{"compound": "triclinic B4 O12 Si3", "space_group": "P1", "method": "r²SCAN+rVV10", "volume [A^3/atom]": 12.2}
{"compound": "cubic Ca6 Cl1 N1 Sn2", "space_group": "Fm3̄m", "method": "DFT (r2SCAN)", "volume [A^3/atom]": 26.0}
{"compound": "tetragonal ordered Mg₀.₅Cd₀.₅S", "space_group": "I4̄2d", "method": "hybrid DFT (HSE06)", "volume [A^3/atom]": 24.0}
{"compound": "orthorhombic Ir1 Nb6 Si1", "space_group": "Pmna", "system": "(100) slab", "method": "DFT (r2SCAN)", "work function [eV]": 3.88}